formula; space group; system; method; remark; result
Ni2Al3; P-3m1; S at a vacancy trap on the Al sublattice, most favorable of the nonequivalent Al sites, S surrounded by 5 Ni and 6 Al, counting the cost of creating the vacancy, chemical potentials of S from gaseous S2 and of Al from its elemental phase; r2SCAN; not checked against measurements; "dissolution energy neglecting zero-point vibrations 0.98 eV; ZPE-corrected solution energy 0.99 eV"
AlN(0001), with three F for every four top Al atoms; -; "surface Al atom (bonded to 3 N, and to Cl of the adsorbate; 1.7 Å below the adsorbate-free surface's top heavy atom; one of 2 alike) beside intact adsorbed ZrCl4, coverage 1.00 per nm²"; HSE06 ΔSCF on r2SCAN+rVV10 geometries; "its lab check passed, but had no case like this; the slab has an unscreened polarization field; the slab's own field lowers the top's lines by roughly 0.55 eV against the substrate's; a bond of the surface opens"; Al 2p3/2 CLS relative to the substrate component 0.31 eV